Computed values

Crystal & Space group & Case & Theory & Remark & Result \\
\hline
(110)-oriented ZrTi$_{2}$Nb$_{6}$ surface & C2/m & 8.3 Å thick film & HSE12s+SOC & doubtful: it includes the strain energy of another functional's geometry & surface formation energy 2.31 J/m2 \\
Zr$_{3}$Co$_{2}$PdAl$_{3}$ & P$\bar{6}$2m & - & MACE-MPA-0 (machine-learned potential) & - & mean atomic volume 16.4 Å3/atom \\
Sc$_{10}$Sb$_{3}$Te$_{3}$ & P$\bar{6}$2m & - & HSE06 & - & DOS near E$_{F}$ (about ±0.4 eV) 0.583 states/eV per atom \\
magnesium sesquicarbide & Pnnm & Ag$_{Mg}$ center, 1 out of 16 & LDA & doubtful: the moment doesn't fit the electron count, so bands are partly filled on this k-mesh & cell spin magnetic moment 0.662 μB; max. atomic spin moment m$_{s}$ 0.090 μB \\
Hf$_{3}$Zn$_{2}$ & P4/mmm & - & vdW-DF2 & doubtful: it includes the strain energy of another functional's geometry & formation energy per atom -0.07 eV per atom \\
Ti$_{6}$C$_{5}$ & - & (110)-oriented slab, about 9 Å thick, with zirconium in place of the outermost titanium & HSE06 & - & DOS near E$_{F}$ (about ±0.2 eV) 0.335 states/eV per atom \\
(010)-oriented Ca$_{3}$Pt$_{4}$Ga$_{2}$ surface & C2/m & 4.2 Å thick film & PBEsol & - & work function Φ 3.55 eV \\
(100)-oriented Ca$_{2}$LaIr surface & Pnma & 7.5 Å thick film & r2SCAN & - & DOS near E$_{F}$ (about ±0.2 eV) 0.949 states/eV per atom \\
(11$\bar{2}$0)-oriented V$_{2}$NAs surface & P6$_{3}$/mmc & 7.6 Å thick film & PET-OMat-S (machine-learned potential) & - & surface formation energy 1.52 J/m2 \\
LiSr$_{2}$RuO$_{6}$ & P2$_{1}$/c & - & r2SCAN+D3(BJ) & - & DOS near E$_{F}$ (about ±0.4 eV) 0.338 states/eV per atom; degree of spin polarisation around E$_{F}$ 74.29 %; max. atomic spin moment m$_{s}$ 0.615 μB \\
(110)-oriented Ti$_{2}$TaIr surface & P4/mmm & 8.7 Å thick film & HSE03 & - & work function Φ 4.38 eV \\
(100)-oriented RhPt$_{2}$Zn surface & I4/mmm & 7.7 Å thick film & WC & - & magnetic moment per atom 0.00 μ_B/atom \\
(11$\bar{2}$0)-oriented Sc$_{4}$SnC$_{2}$Se surface & P$\bar{6}$m2 & 8.5 Å thick film & mTASK & - & electron affinity χ 2.67 eV \\
Hf2Zn3Ga & Fmmm & Mg substituting for Zn (site 2 of 2), 1 in 18 & LDA & - & DOS near E$_{F}$ (about ±0.4 eV) 0.464 states/eV per atom \\
NaMoTl$_{2}$F$_{6}$ & Fm$\bar{3}$m & Pb$_{Tl}$ center, 1 out of 6 & PBEsol & doubtful: the moment doesn't fit the electron count, so bands are partly filled on this k-mesh & theoretical widest gap in the density of states around E$_{F}$ 0.302 eV; theoretical highest occupied to lowest unoccupied eigenvalue gap 0.000 eV \\
LaBiO$_{4}$ & C2/c & - & PBEsol & - & mean atomic volume 14.7 Å3/atom \\
Cd$_{8}$La$_{2}$LiZn & Pmm2 & - & r2SCAN & - & ρ 7.463 g/cm^3; mean nearest-neighbour distance 2.824 angstrom; a 4.466 angstrom; unit-cell parameter b 8.090 angstrom; c-axis length 7.694 angstrom; avg. distance from Zn to its 9 NNs 2.869 angstrom \\
high-pressure Ama2 lithium borohydride & - & - & HSE06 & - & theoretical widest gap in the density of states around E$_{F}$ 6.529 eV; theoretical highest occupied to lowest unoccupied eigenvalue gap 6.529 eV \\
silica & C2/m & H$_{O}$ center (site 4 of 8), 1 out of 24 & PBEsol & - & cell spin magnetic moment 1 μB; max. atomic spin moment m$_{s}$ 0.093 μB \\
(100)-oriented YTe$_{2}$ surface & P4/nmm & 6.6 Å thick film & PBEsol & - & DOS near E$_{F}$ (about ±0.2 eV) 0.623 states/eV per atom \\
Ti$_{2}$PdPt & C2/m & - & MS2 & - & DOS near E$_{F}$ (about ±0.4 eV) 1.002 states/eV per atom \\
Ca$_{3}$Ni$_{2}$Ga$_{3}$ & P$\bar{1}$ & Va$_{Ca}^{0}$ center (14-fold site), 32-atom simulation cell & vdW-DF2 & - & DOS near E$_{F}$ (about ±0.4 eV) 0.590 states/eV per atom \\
Ba$_{2}$YInAg$_{2}$S$_{2}$Se$_{4}$ & C2/m & - & r2SCAN & - & reciprocal of the direction-averaged inverse hole effective mass 0.528 m_0 \\
In$_{5}$Ga$_{3}$ & Fmmm & - & PBEsol & doubtful: the cell and its end members may not have kept one structure & ΔH$_{mix}$ from the I4/mmm end members In and Ga 38.78 meV per atom \\